Formula; Case; Functional; Remark; Result
short-circuited TiN(111)/Pca2_1-HfO2(001)/TiN(111) heterostructure with each electrode terminated by its N plane; 8 cation planes thick, rock-salt TiN strained to fit the film, abrupt single-domain model, polarization counted from cubic fluorite, at the interface that the polarization points toward; r2SCAN+rVV10; "not checked against measurements; an electrode reconstructed; the film reconstructed here"; "N_contacts/A for O(film)–Ti(electrode) 1.3 per nm²; d_min(O_film–Ti_electrode) 2.03 Å; mean contact distance between the film's oxygen and the electrode's titanium atoms 2.03 Å; N_contacts/A for Hf(film)–N(electrode) 14.0 per nm²; d_min(Hf_film–N_electrode) 2.25 Å; mean contact distance between the film's hafnium and the electrode's nitrogen atoms 2.57 Å"
short-circuited TiN(111)/Pca2_1-Hf0.5Zr0.5O2(001)/TiN(111) heterostructure with each electrode terminated by its Ti plane; 8 cation planes thick, ordered alloy, rock-salt TiN strained to fit the film, abrupt single-domain model, polarization counted from cubic fluorite, with La in place of all the outermost cations and 1/2 O removed for each outermost cation at its top interface, polarized away from the top interface, at the interface that the polarization points toward; r2SCAN+rVV10; "not checked against measurements; the film became distorted at an interface; the film reconstructed here"; "N_contacts/A for O(film)–Ti(electrode) 22.7 per nm²; d_min(O_film–Ti_electrode) 2.08 Å; mean contact distance between the film's oxygen and the electrode's titanium atoms 2.18 Å; N_contacts/A for Hf(film)–Ti(electrode) 12.6 per nm²; d_min(Hf_film–Ti_electrode) 2.87 Å; mean contact distance between the film's hafnium and the electrode's titanium atoms 3.28 Å"